{"compound": "carbon interstitial (C_i) in the vicinity of the SiO2–4H-SiC(11-20) interface", "system": "defect bonded to 1 O and 1 Si at q = +2 and to 1 O and 2 Si at q = -2, located in amorphous SiO2 4.6 Å from interface 2", "method": "r²SCAN", "remark": "one site in one model; one charge is only metastable; not converged with the cell's size; the same calculation in HSE06 missed its lab check", "defect level (-1/-2) above EV of 4H-SiC [eV]": 3.17}